Computed values

[HSE06] BaGaThN3 (P21/m): calculated smallest valence-to-conduction band separation at the same k-point = 2.57 eV, calculated Eg (with SOC) = 2.06 eV, calculated direct gap Eg,dir with spin-orbit coupling included = 2.53 eV
[HSE06] Tl2GaTiBr6 (P-1): calculated smallest valence-to-conduction band separation at the same k-point = 2.48 eV, calculated Eg (with SOC) = 2.40 eV
[HSE06] Tl3SbS3 (R3m): calculated smallest valence-to-conduction band separation at the same k-point = 1.93 eV, calculated Eg (with SOC) = 1.58 eV, calculated direct gap Eg,dir with spin-orbit coupling included = 1.82 eV; vs lab value: band gap 1.48 eV (direct)
[HSE06] V3As2O9 (P4bm): calculated smallest valence-to-conduction band separation at the same k-point = 3.87 eV
[HSE06] TlHgCrF6 (P312): calculated smallest valence-to-conduction band separation at the same k-point = 4.06 eV, calculated Eg (with SOC) = 3.95 eV
[HSE06] K2NdIO6 (Fm-3m) (remark: 4f levels left out): calculated smallest valence-to-conduction band separation at the same k-point = 4.26 eV, calculated Eg (with SOC) = 4.23 eV, calculated direct gap Eg,dir with spin-orbit coupling included = 4.26 eV
[HSE06] RbFeNbSe3 (P21/m): calculated smallest valence-to-conduction band separation at the same k-point = 0.74 eV
[HSE06] Cs2P3 (Fmmm): calculated smallest valence-to-conduction band separation at the same k-point = 1.43 eV, calculated Eg (with SOC) = 1.37 eV
[HSE06] CrMoSe2S2 (P-6m2): calculated smallest valence-to-conduction band separation at the same k-point = 0.79 eV
[HSE06] Rb2AgCdBr5 (Cmc21): calculated smallest valence-to-conduction band separation at the same k-point = 3.13 eV, calculated Eg (with SOC) = 3.11 eV
[HSE06] Cr(BF4)2 (C2/m): calculated smallest valence-to-conduction band separation at the same k-point = 4.27 eV
[HSE06] Ca5Au2N4 (P4/ncc): calculated smallest valence-to-conduction band separation at the same k-point = 1.16 eV, calculated Eg (with SOC) = 1.07 eV, calculated direct gap Eg,dir with spin-orbit coupling included = 1.10 eV
[r2SCAN+rVV10] BaMgS2 (P21/c): calculated smallest valence-to-conduction band separation at the same k-point = 2.74 eV
[HSE06] scacchite (manganese dichloride): calculated smallest valence-to-conduction band separation at the same k-point = 4.78 eV
[r2SCAN] Cs2KNp3O12 (R-3m): calculated smallest valence-to-conduction band separation at the same k-point = 1.20 eV, calculated Eg (with SOC) = 0.78 eV
[HSE06] C13H18O2S5 (C2/c): calculated smallest valence-to-conduction band separation at the same k-point = 3.07 eV, calculated Eg (with SOC) = 3.06 eV
[HSE06] Bi2Se2S (Pnma): calculated smallest valence-to-conduction band separation at the same k-point = 1.55 eV, calculated Eg (with SOC) = 1.02 eV, calculated direct gap Eg,dir with spin-orbit coupling included = 1.02 eV
[HSE06] La5Y3O12 (I212121): calculated smallest valence-to-conduction band separation at the same k-point = 4.88 eV, calculated Eg (with SOC) = 4.67 eV
[HSE06] NaTe3 (P-3c1): calculated smallest valence-to-conduction band separation at the same k-point = 0.97 eV, calculated Eg (with SOC) = 0.91 eV, calculated direct gap Eg,dir with spin-orbit coupling included = 0.93 eV
[HSE06] TiP2S6 (R3): calculated smallest valence-to-conduction band separation at the same k-point = 2.21 eV, calculated Eg (with SOC) = 2.13 eV
[HSE06] TlAuUS3 (Cmcm): calculated smallest valence-to-conduction band separation at the same k-point = 1.68 eV
[HSE06] MgF2 (magnesium fluoride) (I41/amd): calculated smallest valence-to-conduction band separation at the same k-point = 9.78 eV, calculated Eg (with SOC) = 9.45 eV; vs lab value: MgF2 (P42/mnm): band gap 12.2 eV
[HSE06] Li2Sr2UTe5 (C2/m): calculated smallest valence-to-conduction band separation at the same k-point = 1.73 eV
[r2SCAN] SrCa2TeO6 (R-3): calculated smallest valence-to-conduction band separation at the same k-point = 4.50 eV, calculated Eg (with SOC) = 4.12 eV